First-principles data

- AgNpCl6 (space group R-3): r2SCAN+rVV10 shifted to the HSE06 gap refractive index at 589 nm (across c) 2.20, refractive index at 589 nm (along c) 2.47
- BaCa2Ir (space group Cmcm): r2SCAN+rVV10 interband ε2 (3 eV) 8.9, interband ε2 (5 eV) 3.6
- Ag2PdF8 (space group C2/m): HSE06 theoretical least direct gap 2.43 eV
- Tl3Tb2DySe6 (space group C2/m): r2SCAN+rVV10 (remark: 4f levels left out) energy above hull 0.0 meV/atom, density 7.60 g/cm³, formation energy with spin-orbit coupling -1.575 eV/atom
- SrAl2Se2S2 (space group Cccm): HSE06 theoretical least direct gap 4.49 eV, theoretical band gap with spin-orbit coupling 4.41 eV
- MnRhZn2 (space group I4/mmm): r2SCAN interband ε2 (0.5 eV) 16, interband ε2 (0.75 eV) 18, interband ε2 (1 eV) 9.8, interband ε2 (1.25 eV) 8.8, interband ε2 (1.5 eV) 12, interband ε2 (2 eV) 19
- TiV2Se4 (space group C2/m): r2SCAN elastic constant (C46) 14.6 GPa
- Sr2Cu4ZnGe3 (space group P-4m2): r2SCAN absorption of a small sphere in water (400 to 700 nm) 29 μm²/μm³, absorption of a small sphere in water (700 to 1350 nm) 5.5 μm²/μm³